Task: estimate the RPBE result for a sheet of FePS<sub>3</sub>.
Answer: magnetic moment per atom 0.66 μB per atom

Task: estimate the PET-MAD-S 1.6 (machine-learned potential) result for a neutral As vacancy in In3AsSb2 (Cm) (under +2.25% of biaxial strain in the (001) plane, 30-atom cell, from the pure elements).
Answer: ΔE<sub>f</sub> 2.52 eV

Q: What does SCAN give for a (110) slab of ordered Sc<sub>0.5</sub>Al<sub>0.5</sub>N (P4/mmm, No. 123) (8.6 Å film)?
A: The E<sub>vac</sub> − E<sub>VBM</sub> is 3.76 eV.

Q: What does GGA-PBEsol give for ordered Sn<sub>0.25</sub>Ge<sub>0.25</sub>Si<sub>0.5</sub>O<sub>2</sub> (P1, No. 1)?
A: The average nearest-neighbor distance around Sn (CN = 4) is 1.950 Å.

Task: estimate the r²SCAN result for a (11-20) slab of Co<sub>2</sub>AsI (P-6m2, No. 187) (9.0 Å film).
Answer: work function 4.65 eV

Q: What does GGA-PBEsol give for selenium incorporated on the iodine sublattice in Cs<sub>2</sub>FI (P4/mbm, No. 127) (1 in 8)?
A: The total magnetic moment per cell is 1 μB and the highest spin magnetic moment among all atomic sites is 0.712 μB.

Task: estimate the LDA result for fcc Al.
Answer: DOS near E<sub>F</sub> (about ±0.2 eV) 0.390 states/eV per atom and average electron speed at the Fermi level 15.13 10⁵ m/s

Q: What does GGA-PBEsol give for a neutral vacant oxygen site in Ba<sub>2</sub>TiMnO<sub>6</sub> (Fm-3m, No. 225) (30-atom cell) (remark: not the ground state)?
A: The average outward movement of the atoms coordinating the defect site is 0.106 Å and the maximum change in position of a host atom is 0.167 Å.

Q: What does GGA-PBE give for tungsten incorporated on the titanium sublattice in TiCo<sub>2</sub>Be (Fm-3m, No. 225) (12.5% W) (remark: doubtful)?
A: The DOS near E<sub>F</sub> (about ±0.4 eV) is 0.387 states/eV per atom.

Q: What does r²SCAN give for a neutral Ni-on-Sn antisite (11-fold site) in Ni7Sn4 (P-6m2) (33-atom cell) (remark: doubtful)?
A: The total magnetic moment per cell is 2.257 μB and the highest spin magnetic moment among all atomic sites is 0.848 μB.

Q: What does revPBE give for a neutral H vacancy (3-fold site) in LiScCoH5 (P4/nmm) (32-atom cell, from the pure elements) (remark: doubtful: it includes the strain energy of another functional's geometry)?
A: The ΔE<sub>f</sub> is 0.69 eV.

Q: What does r²SCAN give for a (0001) film of LaAu3 (about 7 Å thick)?
A: The work function is 3.63 eV.